Simulation summary

LiGaO2 (I-42d) by DFT (PBEsol) -> heat of formation -2.1 eV per atom
LiIn2SbTe2 (I-4m2) by LAK -> mean atomic volume 36 Å³ per atom
Ti3Ir2AuGa2Al (Amm2) by DFT (PBEsol) -> mean atomic volume 15 Å³ per atom
MgCdZnSe3 (R3m), same cell size and shape as MgCdZnS3 by GW (G₀W₀@r2SCAN) -> theoretical direct band gap 2.856 eV